- low-density non-crystalline InGaZnO4 (mass density 4.75 g/cm³), Zn atom (bonded to 4 O; 3.29 Å from the defect) at an O vacancy holding one H (charge +1; as H on metal; the missing O was bonded to 2 In and 1 Ga; nearest metals Ga at 1.8 Å, In at 2.3 Å, In at 2.4 Å, Ga at 3.3 Å and Zn at 3.4 Å): r²SCAN (remark: such values missed their lab check; a learned potential made the glass) ⁶⁷Zn NQCC (C_Q) 33.7 MHz, η_Q 0.88